First-principles data

Within r2SCAN, an ordered alloy with Sc substituting for 1 of 4 Al atoms in AlN in P6₃mc, hexagonal (wurtzite structure, neutral Al3ScN4 cell of symmetry P3m1, Sc fills whole (0001) planes, in tension along [0001], other stresses relaxed) is found to have a separation of the scandium–nitrogen neighbours most extended by the load at 0% applied tensile strain of 2.157 Å, a separation of the scandium–nitrogen neighbours most extended by the load at 1% applied tensile strain of 2.167 Å, a separation of the scandium–nitrogen neighbours most extended by the load at 2.5% applied tensile strain of 2.185 Å, a separation of the scandium–nitrogen neighbours most extended by the load at 5% applied tensile strain of 2.223 Å, a separation of the scandium–nitrogen neighbours most extended by the load at 7.5% applied tensile strain of 2.271 Å and a separation of the scandium–nitrogen neighbours most extended by the load at 10% applied tensile strain of 2.335 Å.